With r²SCAN+rVV10, we obtain for a surface Al atom (bonded to 6 Al, and to Cl of the adsorbate; 0.3 Å above the adsorbate-free surface's top heavy atom) beside the adsorbed product of the step BCl3 → BCl2* + Cl* on bare Al(111) (coverage 0.91 per nm²) (remark: the product may have lower forms) a min. Al-Al bond distance of 2.82 angstrom, an Al-Al bond length (max) of 2.88 angstrom and an Al–Cl bond length to the adsorbate of 2.19 angstrom.